| formula | system | functional | remark | shortest bond length between an Mg atom of the adsorbate and an O atom of the surface [Å] | largest Δd(Mg-C) on adsorption [Å] | maximum adsorption-induced C–C bond length change [Å] |
|---|---|---|---|---|---|---|
| MgCp2 adsorbed on aminated monoclinic HfO2(001), with 3.8 bridging NH2 and 3.8 bridging OH per nm² | coverage 0.95 per nm², intact | r2SCAN+rVV10 | partly dissociated, with a bond stretched by over 18%; the surface is metastable, as it has a lower form | 2.00 | 1.060 | 0.019 |